Calculated properties

Task: estimate the r2SCAN result for the orthorhombic Ru₂Co₂NiAl₅ (0 1 0) surface [Amm2] (6.1 Å film).
Answer: magnetization M 0.25 μB/atom

Q: What does HISS give for the hexagonal LaCo₂ (11-20) surface [P6/mmm] (5.8 Å film) (remark: doubtful: the cells may be in different spin or electronic states, so their differences needn't come from the stated change)?
A: The magnetization M is 0.98 μB/atom.